Calculated properties

- Th3MgBi5 [#193]: r2SCAN+rVV10 max. atomic moment 0.06 μ_B, μ0M 0.01 T, magnitude of the spin polarisation of the Fermi-level density of states 54 %
- Y4Ge5Si2 [#10]: r2SCAN meta-GGA ρ 5.61 g/cm³, E_compound − E_competing phases 22 meV atom⁻¹, E_coh per atom 4.83 eV/atom, DOS at the Fermi level 0.28 per eV per atom
- Ag8Al3 [#12], (31-2) facet: r2SCAN meta-GGA work function 4.65 eV
- K2ZnSnSe4 [#121]: HSE06 hybrid DFT formation energy per atom -0.95 eV/atom